Relaxed structures from a DFT study of Se on As's site at the Ga core of the 90° Shockley partial in GaAs (F-43m)

They can include metastable forms and reference structures, such as a clean host or a free molecule. Learned potentials proposed many of the starting structures, and made any amorphous part.

The defect in the dipole's cell (As287Ga288Se, charge +2, net moment 1 μB), relaxed in r2SCAN:
576
Lattice="19.6274 -19.6999 0.0151 21.968 19.6999 -0.0305 0 0 16.0337" pbc="T T T"
Ga 22.72 -15.99 0.008
As 15.679 -13.53 0.009
As 22.621 -13.536 0.006
Ga 18 -12.708 0.01
As 10.981 -10.255 0.02
As 17.969 -10.248 0.007
Ga 20.288 -9.432 0.005
As 20.323 -6.973 0.005
As 27.201 -6.991 0.001
Ga 22.641 -6.152 0.002
Ga 29.504 -6.201 0.02
Ga 8.594 -6.132 0.013
Ga 15.703 -6.143 0.002
As 8.5 -3.672 0.012
As 22.763 -3.691 0
As 29.561 -3.744 0.013
Ga 3.808 -2.87 0.009
Ga 18.193 -2.868 0.002
Ga 25.084 -2.864 -0.007
As 18.532 -0.423 0.002
Ga 1.108 0.421 0.009
As 35.446 2.826 0.002
As 21.146 2.874 -0.004
Ga 23.478 3.71 -0.007
Ga 37.756 3.713 -0.014
Ga 16.659 3.765 -0.003
As 30.602 6.104 0.03
As 16.716 6.195 0.005
As 23.585 6.164 -0.003
Ga 19.012 6.998 -0.003
Ga 25.915 6.975 0.001
Ga 32.939 6.954 -0.001
As 12.133 9.416 -0.012
As 19.026 9.442 0.002
As 25.948 9.436 -0.003
Ga 14.431 10.209 0.026
Ga 21.324 10.267 -0.007
Ga 28.273 10.254 0.008
As 21.282 12.722 -0.011
As 28.245 12.721 -0.008
Ga 16.689 13.465 -0.01
Ga 23.585 13.543 -0.015
As 23.473 16 -0.025
Ga 18.849 16.799 -0.022
As 3.459 -0.416 0.062
Ga 7.882 0.42 0.061
Ga 30.588 3.618 0.084
As 14.404 12.646 0.069
Ga 31.872 -3.017 0.216
Ga 13.957 0.634 0.238
As 32.43 -0.627 0.725
Ga 11.675 0.691 1.155
As 34.725 -0.618 1.739
Ga 12.173 -6.062 1.95
As 12.239 -3.56 1.851
As 28.789 -0.477 1.948
Ga 24.33 0.428 1.932
As 10.97 2.935 1.905
Ga 8.7 7.011 1.948
As 16.983 -16.815 2.008
Ga 19.285 -15.981 2.012
As 19.169 -13.53 2.01
As 26.044 -13.506 1.991
Ga 14.471 -12.746 2.015
Ga 21.473 -12.71 2.008
As 14.466 -10.262 2.009
As 21.438 -10.257 2.006
As 28.306 -10.26 1.991
Ga 30.614 -9.507 2.003
Ga 9.817 -9.4 2.029
Ga 16.801 -9.435 2.014
Ga 23.739 -9.432 2.007
As 30.605 -7.081 2.009
As 16.841 -6.966 2.018
As 23.768 -6.98 2.005
As 9.827 -6.904 2.014
Ga 19.179 -6.154 2.012
Ga 26.073 -6.175 2.002
As 5.018 -3.676 2.023
As 19.307 -3.692 2.016
As 26.165 -3.718 1.998
Ga 35.105 -3.037 2.007
Ga 21.646 -2.858 2.002
Ga 28.469 -2.934 2.014
Ga 7.332 -2.806 2.046
Ga 14.69 -2.823 1.986
As 21.973 -0.41 1.984
Ga 17.51 0.425 2.032
Ga 39.275 0.434 1.966
As 4.234 2.875 1.998
As 17.723 2.877 2.003
As 24.64 2.874 1.987
Ga 34.155 3.572 2.007
Ga 20.031 3.705 2.003
Ga 27.013 3.67 1.997
Ga 6.485 3.757 1.964
Ga 13.212 3.839 1.957
As 27.09 6.139 2
As 34.102 6.073 1.994
As 13.272 6.25 2.001
As 20.132 6.158 2.003
Ga 29.438 6.94 2.04
Ga 15.581 6.992 2.009
Ga 22.441 6.989 2.002
As 15.583 9.424 2.026
As 22.474 9.447 2
As 29.463 9.429 2.013
Ga 17.874 10.244 2.008
Ga 24.788 10.269 2
As 17.833 12.69 2.006
As 24.76 12.731 1.994
Ga 20.118 13.525 1.995
Ga 27.076 13.561 1.997
As 20.005 15.979 1.982
Ga 22.284 16.816 1.978
As 21.967 19.274 1.977
Ga 32.89 -6.303 2.116
As 15.206 -0.406 2.054
Ga 4.628 0.429 2.061
As 31.709 2.771 2.137
As 32.853 -3.872 2.241
As 7.013 -0.354 2.189
Ga 31.033 0.396 2.454
Se 11.784 -0.378 3.634
Ga 11.146 -2.873 3.925
As 38.078 -0.429 3.909
Ga 27.645 0.405 3.903
Ga 35.692 0.416 3.876
Ga 9.851 3.806 3.942
As 9.848 6.232 3.944
As 20.437 -16.822 4.016
Ga 22.724 -15.988 4.018
As 15.676 -13.541 4.014
As 22.615 -13.54 4.013
Ga 17.998 -12.717 4.013
Ga 24.904 -12.717 4.008
As 10.982 -10.266 4.026
As 17.971 -10.258 4.013
As 24.864 -10.274 4.008
Ga 27.159 -9.478 3.999
Ga 13.304 -9.396 4.005
Ga 20.289 -9.44 4.011
As 20.327 -6.982 4.011
As 27.157 -7.046 4.006
As 13.325 -6.901 3.984
Ga 29.466 -6.335 4.013
Ga 22.641 -6.154 4.008
Ga 15.683 -6.119 4.02
Ga 8.668 -6.029 4.026
As 29.458 -3.921 4.002
As 36.236 -3.768 4.03
As 22.759 -3.698 4.004
As 15.785 -3.649 4.03
As 8.669 -3.507 4.029
Ga 3.781 -2.88 4.017
Ga 18.17 -2.85 4.017
Ga 25.075 -2.876 3.999
As 3.444 -0.425 4.017
As 25.345 -0.423 3.974
Ga 1.123 0.425 3.993
Ga 20.878 0.426 4.02
Ga 14.145 0.465 4.046
As 28.15 2.828 4.024
As 14.289 2.914 3.956
As 21.159 2.875 4.003
As 35.417 2.858 3.994
As 7.575 2.989 3.991
Ga 16.602 3.702 4.001
Ga 23.493 3.706 3.995
Ga 37.754 3.701 3.976
As 16.686 6.151 4.013
As 23.598 6.166 4
Ga 32.941 6.939 4.007
Ga 12.138 7.022 4.004
Ga 18.989 6.968 4.006
Ga 25.929 6.987 4.001
As 12.129 9.446 4.011
As 19.014 9.418 4.007
As 25.97 9.457 4
Ga 14.44 10.196 4.039
Ga 21.312 10.253 4.004
Ga 28.301 10.293 4.009
As 21.273 12.708 3.999
As 28.301 12.78 3.997
Ga 16.689 13.482 4.018
Ga 23.573 13.531 3.995
As 23.454 15.986 3.985
Ga 18.85 16.818 3.978
As 18.523 -0.406 4.072
Ga 30.571 3.61 4.132
As 30.597 6.096 4.072
As 14.422 12.624 4.079
Ga 31.667 -3.045 4.244
Ga 8.043 0.596 4.252
As 31.152 -0.64 4.772
Ga 10.257 0.603 5.356
As 28.849 -0.625 5.762
As 34.777 -0.482 5.924
Ga 39.246 0.422 5.925
As 10.956 2.912 5.906
As 16.959 -16.823 6.015
Ga 19.269 -15.992 6.018
As 19.159 -13.538 6.021
As 26.043 -13.503 6.023
Ga 14.508 -12.703 6.018
Ga 21.465 -12.72 6.019
As 21.43 -10.265 6.018
As 28.308 -10.261 6.003
As 14.484 -10.234 6.006
Ga 30.609 -9.483 6.031
Ga 9.817 -9.405 6.029
Ga 16.816 -9.425 6.015
Ga 23.731 -9.443 6.011
As 30.603 -7.055 6.04
As 16.854 -6.964 6.011
As 23.754 -6.994 6.014
As 9.826 -6.91 6.028
Ga 19.188 -6.152 6.013
Ga 26.059 -6.205 6.012
Ga 12.171 -6.07 6.007
As 26.126 -3.759 6.012
As 4.996 -3.702 6.013
As 19.315 -3.695 6.011
As 12.23 -3.567 6.02
Ga 28.425 -3.029 5.987
Ga 21.653 -2.863 6.01
Ga 35.078 -2.946 6.017
Ga 7.298 -2.817 6.027
Ga 14.648 -2.792 6.049
As 21.982 -0.416 6.018
Ga 4.472 0.425 6.048
Ga 24.305 0.439 5.998
As 4.23 2.882 6.01
As 17.699 2.871 6.011
As 24.622 2.883 6.008
Ga 13.24 3.732 5.983
Ga 20.022 3.694 6.004
Ga 26.979 3.698 6.001
Ga 34.236 3.689 6.037
Ga 6.491 3.76 6.016
As 13.257 6.173 5.994
As 20.126 6.151 6.009
As 27.078 6.159 6.013
As 34.155 6.151 6.01
Ga 8.706 7.003 5.964
Ga 15.559 6.966 6.02
Ga 22.439 6.978 6.004
Ga 29.422 6.968 6.048
As 15.575 9.404 6.04
As 22.471 9.436 6.006
As 29.456 9.446 6.021
Ga 17.871 10.223 6.012
Ga 24.786 10.256 6.004
As 17.839 12.668 6.01
As 24.752 12.716 5.998
Ga 20.117 13.529 6.001
Ga 27.067 13.541 5.997
As 20.004 15.987 5.987
Ga 22.285 16.825 5.987
As 21.973 19.285 5.961
Ga 32.898 -6.292 6.093
As 6.765 -0.401 6.091
Ga 17.334 0.43 6.066
As 32.866 -3.858 6.173
As 14.922 -0.338 6.195
As 31.909 2.823 6.151
Ga 32.551 0.442 6.459
As 10.215 -0.4 7.666
Ga 10.815 -2.797 7.932
As 25.505 -0.422 7.938
Ga 27.899 0.417 7.897
Ga 35.929 0.39 7.88
Ga 9.874 3.772 7.926
As 20.431 -16.823 8.024
Ga 22.72 -15.989 8.025
As 15.679 -13.53 8.026
As 22.621 -13.536 8.023
Ga 17.999 -12.708 8.027
Ga 24.902 -12.678 8.015
As 10.98 -10.256 8.038
As 17.968 -10.248 8.024
As 24.878 -10.236 8.017
Ga 13.312 -9.42 8.014
Ga 20.288 -9.433 8.022
Ga 27.181 -9.438 8.007
As 20.323 -6.974 8.023
As 27.201 -6.992 8.017
As 13.352 -6.942 7.993
Ga 22.641 -6.152 8.02
Ga 29.504 -6.202 8.037
Ga 8.594 -6.129 8.033
Ga 15.701 -6.143 8.016
As 36.227 -3.795 8.004
As 8.502 -3.666 8.034
As 15.824 -3.682 8.014
As 22.763 -3.692 8.018
As 29.561 -3.745 8.03
Ga 3.807 -2.869 8.029
Ga 18.188 -2.868 8.018
Ga 25.084 -2.864 8.011
As 18.519 -0.422 8.019
As 38.226 -0.437 7.962
Ga 1.103 0.421 8.03
Ga 20.85 0.427 8.001
As 35.446 2.826 8.019
As 7.627 2.888 7.997
As 21.143 2.873 8.012
As 28.186 2.856 7.982
As 14.359 3.005 8.015
Ga 23.477 3.71 8.01
Ga 37.755 3.713 8.003
Ga 16.649 3.758 8.016
As 30.602 6.103 8.047
As 9.842 6.202 7.96
As 16.712 6.189 8.023
As 23.584 6.164 8.014
Ga 12.138 6.986 7.997
Ga 19.008 6.995 8.015
Ga 25.914 6.975 8.018
Ga 32.939 6.954 8.015
As 12.133 9.413 8.006
As 19.025 9.44 8.019
As 25.948 9.437 8.014
Ga 14.43 10.207 8.044
Ga 21.323 10.266 8.01
Ga 28.273 10.255 8.026
As 21.281 12.721 8.006
As 28.246 12.722 8.01
Ga 16.688 13.464 8.007
Ga 23.584 13.542 8.003
As 23.472 15.999 7.992
Ga 18.848 16.798 7.995
As 3.451 -0.416 8.083
Ga 7.907 0.421 8.072
Ga 30.588 3.617 8.101
As 14.404 12.644 8.086
Ga 31.872 -3.017 8.233
Ga 13.895 0.628 8.277
As 32.43 -0.627 8.742
Ga 11.632 0.624 9.356
As 34.724 -0.619 9.756
As 12.233 -3.576 9.88
Ga 24.327 0.428 9.947
As 10.965 2.937 9.918
As 16.982 -16.814 10.026
Ga 19.284 -15.98 10.029
As 19.168 -13.53 10.028
As 26.044 -13.503 10.005
Ga 14.47 -12.744 10.031
Ga 21.472 -12.71 10.025
As 14.465 -10.261 10.026
As 21.438 -10.257 10.024
As 28.307 -10.26 10.006
Ga 30.615 -9.506 10.02
Ga 9.815 -9.399 10.045
Ga 16.8 -9.433 10.03
Ga 23.74 -9.433 10.024
As 30.605 -7.081 10.026
As 16.839 -6.963 10.034
As 23.768 -6.981 10.023
As 9.826 -6.905 10.032
Ga 19.177 -6.153 10.028
Ga 26.073 -6.176 10.019
Ga 12.173 -6.064 9.965
As 5.022 -3.673 10.04
As 19.303 -3.691 10.033
As 26.165 -3.719 10.016
Ga 35.104 -3.038 10.024
Ga 21.643 -2.858 10.018
Ga 28.469 -2.934 10.03
Ga 14.672 -2.82 9.999
As 28.789 -0.477 9.965
As 21.969 -0.41 9.998
Ga 17.488 0.43 10.045
Ga 39.272 0.434 9.984
As 4.238 2.875 10.014
As 17.718 2.879 10.021
As 24.638 2.873 10.003
Ga 34.155 3.573 10.024
Ga 20.027 3.706 10.019
Ga 27.012 3.669 10.014
Ga 6.49 3.761 9.976
Ga 13.212 3.828 9.993
As 27.089 6.138 10.016
As 34.101 6.073 10.011
As 13.27 6.242 10.021
As 20.13 6.158 10.019
Ga 8.702 7.011 9.961
Ga 15.578 6.988 10.029
Ga 22.44 6.99 10.019
As 15.582 9.421 10.043
As 22.473 9.447 10.017
As 29.462 9.428 10.03
Ga 17.873 10.242 10.025
Ga 24.788 10.27 10.017
As 17.832 12.688 10.023
As 24.761 12.732 10.01
Ga 20.117 13.524 10.012
Ga 27.078 13.563 10.016
As 20.004 15.978 9.999
Ga 22.284 16.816 9.994
As 21.962 19.273 9.996
Ga 32.89 -6.303 10.133
Ga 7.34 -2.805 10.077
As 15.183 -0.403 10.082
Ga 4.637 0.431 10.07
Ga 29.437 6.94 10.057
As 7.031 -0.349 10.205
As 31.709 2.771 10.154
As 32.853 -3.873 10.258
Ga 31.033 0.396 10.471
As 11.752 -0.372 11.682
Ga 11.165 -2.769 11.937
As 38.077 -0.429 11.927
Ga 27.644 0.404 11.919
Ga 35.691 0.416 11.894
Ga 9.858 3.816 11.949
As 20.438 -16.821 12.031
Ga 22.727 -15.987 12.033
As 15.675 -13.54 12.031
As 22.616 -13.54 12.029
Ga 17.997 -12.715 12.03
Ga 24.906 -12.718 12.024
As 10.981 -10.266 12.042
As 17.97 -10.256 12.029
As 24.864 -10.275 12.025
Ga 27.16 -9.48 12.015
Ga 13.303 -9.393 12.023
Ga 20.288 -9.439 12.028
As 20.326 -6.981 12.027
As 27.158 -7.047 12.023
As 13.323 -6.902 12.002
Ga 29.466 -6.335 12.029
Ga 22.64 -6.154 12.024
Ga 15.679 -6.115 12.036
Ga 8.669 -6.019 12.042
As 29.458 -3.921 12.019
As 36.236 -3.768 12.047
As 22.758 -3.698 12.02
As 15.775 -3.645 12.045
As 8.69 -3.507 12.044
Ga 3.784 -2.882 12.032
Ga 25.074 -2.877 12.015
Ga 18.16 -2.85 12.032
As 3.448 -0.425 12.027
As 25.344 -0.423 11.989
Ga 1.124 0.427 12.006
Ga 20.871 0.426 12.032
As 28.149 2.827 12.041
As 14.291 2.882 11.977
As 21.157 2.874 12.019
As 35.417 2.858 12.011
As 7.576 2.996 12.004
Ga 16.59 3.696 12.022
Ga 23.491 3.705 12.011
Ga 37.753 3.702 11.993
As 16.685 6.146 12.03
As 9.846 6.24 11.962
As 23.598 6.166 12.016
Ga 32.94 6.94 12.024
Ga 12.138 7.024 12.022
Ga 18.987 6.967 12.023
Ga 25.928 6.986 12.018
As 12.129 9.447 12.028
As 19.013 9.417 12.024
As 25.97 9.456 12.016
Ga 21.312 10.252 12.021
Ga 28.3 10.294 12.025
As 21.273 12.708 12.016
As 28.304 12.78 12.014
Ga 16.689 13.482 12.035
Ga 23.574 13.531 12.011
As 23.455 15.987 12.001
Ga 18.85 16.818 11.995
As 18.515 -0.406 12.082
Ga 14.055 0.42 12.075
Ga 30.571 3.609 12.149
As 30.596 6.096 12.089
Ga 14.44 10.197 12.056
As 14.422 12.624 12.096
Ga 31.667 -3.045 12.261
Ga 8.049 0.612 12.273
As 31.151 -0.64 12.789
Ga 10.32 0.61 13.369
As 28.848 -0.625 13.779
As 34.777 -0.481 13.941
Ga 39.248 0.423 13.94
As 10.943 2.931 13.929
As 16.96 -16.822 14.03
Ga 19.27 -15.992 14.034
As 19.159 -13.538 14.037
As 26.043 -13.502 14.041
Ga 14.507 -12.701 14.036
Ga 21.465 -12.719 14.036
As 21.43 -10.265 14.035
As 28.308 -10.259 14.021
As 14.483 -10.232 14.025
Ga 30.609 -9.48 14.048
Ga 9.816 -9.403 14.045
Ga 16.815 -9.423 14.032
Ga 23.731 -9.444 14.028
As 16.852 -6.962 14.027
As 23.754 -6.994 14.03
As 9.827 -6.91 14.043
Ga 19.186 -6.151 14.03
Ga 26.059 -6.205 14.029
Ga 12.171 -6.063 14.024
As 26.125 -3.759 14.028
As 4.998 -3.701 14.029
As 19.313 -3.694 14.025
As 12.226 -3.57 14.022
Ga 28.424 -3.029 14.004
Ga 21.652 -2.863 14.026
Ga 35.078 -2.945 14.034
Ga 7.306 -2.828 14.026
As 21.98 -0.415 14.032
Ga 24.303 0.439 14.013
As 4.232 2.883 14.024
As 17.703 2.871 14.027
As 24.621 2.883 14.024
Ga 13.236 3.729 13.986
Ga 20.023 3.694 14.021
Ga 26.978 3.698 14.018
Ga 6.496 3.762 14.036
As 13.259 6.172 14.01
As 20.127 6.151 14.025
As 27.078 6.158 14.029
As 34.155 6.152 14.027
Ga 8.707 7.006 13.984
Ga 15.559 6.967 14.035
Ga 22.44 6.979 14.021
As 22.471 9.437 14.022
As 29.456 9.446 14.038
Ga 17.872 10.224 14.028
Ga 24.786 10.256 14.02
As 17.84 12.669 14.027
As 24.752 12.717 14.014
Ga 20.118 13.53 14.017
Ga 27.067 13.541 14.011
As 20.006 15.988 14.004
Ga 22.287 16.825 14.003
As 21.977 19.285 13.976
As 30.603 -7.053 14.056
Ga 32.899 -6.29 14.11
Ga 14.64 -2.792 14.072
As 6.768 -0.409 14.103
Ga 4.475 0.429 14.053
Ga 17.343 0.428 14.083
Ga 34.235 3.69 14.054
Ga 29.421 6.968 14.065
As 15.576 9.405 14.056
As 32.866 -3.858 14.19
As 14.95 -0.341 14.201
As 31.909 2.824 14.168
Ga 32.551 0.442 14.476
As 10.157 -0.41 15.665
Ga 10.809 -2.796 15.924
Ga 27.899 0.417 15.914
Ga 35.93 0.391 15.896
Ga 9.868 3.779 15.946
As 20.431 -16.823 16.04
Ga 24.903 -12.679 16.035
As 24.878 -10.237 16.034
Ga 13.312 -9.418 16.034
Ga 27.181 -9.438 16.025
As 13.352 -6.939 16.01
As 36.228 -3.794 16.021
As 15.829 -3.684 16.03
As 25.504 -0.422 15.954
As 38.228 -0.436 15.978
Ga 20.857 0.427 16.019
As 7.625 2.888 16.019
As 28.186 2.856 15.999
As 14.371 3.019 16.022
As 9.842 6.207 15.983
Ga 12.139 6.99 16.01
